First-principles data

Calculations on Zn<sub>3</sub>CdO<sub>4</sub> in #221 with DFT-PBE yield a θ<sub>D</sub>^el of 418.7 K.
With DFT (r2SCAN), we obtain for ZnCdO<sub>2</sub> in #115 a θ<sub>D</sub>^el of 281.1 K.
With SevenNet-l3i5 (machine-learned potential), we obtain for Na<sub>3</sub>LiB<sub>4</sub>O<sub>8</sub> in #1 a θ<sub>D</sub>^el of 441.5 K.
With PET-OMat-S (machine-learned potential), we obtain for LaEuVPO<sub>8</sub> in #119 a θ<sub>D</sub>^el of 367.9 K.
With MACE-MPA-0 (machine-learned potential), we obtain for Ba<sub>3</sub>CdO<sub>4</sub> in #221 a θ<sub>D</sub>^el of 293.7 K.
With PET-OMat-S (machine-learned potential), we obtain for Bi<sub>2</sub>FeRuO<sub>6</sub> in #146 a θ<sub>D</sub>^el of 281.1 K.
With SevenNet-l3i5 (machine-learned potential), we obtain for HfZrGeSiO<sub>8</sub> in #82 a θ<sub>D</sub>^el of 546.8 K.
With DFT-PBEsol, we obtain for Mg<sub>3</sub>CdO<sub>4</sub> in #221 a θ<sub>D</sub>^el of 646.8 K.
Calculations on SnGeSi<sub>2</sub>O<sub>8</sub> in #1 with DFT-PBEsol yield a θ<sub>D</sub>^el of 324.9 K.
With DFT (LDA), we obtain for Mn2V2O7 in C2/m a θ<sub>D</sub>^el of 495.7 K.
With DFT-PBE, we obtain for Cu<sub>2</sub>CdSn in #187 a θ<sub>D</sub>^el of 167.7 K.
Calculations on In<sub>2</sub>Al<sub>2</sub>P<sub>3</sub>As in #35 with GFN1-xTB (tight binding) yield a θ<sub>D</sub>^el of 281.9 K.
Calculations on ZnCdGeSiO<sub>6</sub> in #146 with SevenNet-0+D3(BJ) (machine-learned potential) yield a θ<sub>D</sub>^el of 447.4 K.
With DFT-PBE, we obtain for Ru<sub>5</sub>Ni in #31 a θ<sub>D</sub>^el of 500.9 K.
Calculations on CuAu-ordered Ga<sub>2</sub>AsP in #115 with DFT (r2SCAN) yield a θ<sub>D</sub>^el of 391.6 K.
With DFT-PBEsol, we obtain for GaAlInB<sub>5</sub>N<sub>8</sub> in #6 a θ<sub>D</sub>^el of 801.2 K.
With MEAM (force field), we obtain for MnFe<sub>2</sub>Co in #74 a θ<sub>D</sub>^el of 436.9 K.
Calculations on In<sub>5</sub>GaAs<sub>6</sub> in #8 with DFT-PBE yield a θ<sub>D</sub>^el of 243.1 K.
Calculations on Th<sub>4</sub>As<sub>3</sub>P in #229 with PET-MAD-S 1.6 (machine-learned potential) yield a θ<sub>D</sub>^el of 133.8 K.
Calculations on Sn<sub>2</sub>SiGe<sub>3</sub> in #8 with DFT-PBEsol (remark: doubtful) yield a θ<sub>D</sub>^el of 299.7 K.
With MACE-MPA-0+D3(BJ) (machine-learned potential), we obtain for Sc4InGaAl2O12 in R3 a θ<sub>D</sub>^el of 653.2 K.
With DFT-PBEsol, we obtain for In<sub>4</sub>SbAs<sub>3</sub> in #215 (remark: doubtful: the k-mesh, or the interpolation on it, may be too coarse) a θ<sub>D</sub>^el of 185.4 K.
With r2SCAN+D3(BJ), we obtain for Cd<sub>2</sub>TeS in #115 a θ<sub>D</sub>^el of 178.2 K.
With DFT-PBEsol, we obtain for Y<sub>3</sub>BiO<sub>4</sub>Se<sub>2</sub> in #38 a θ<sub>D</sub>^el of 294.3 K.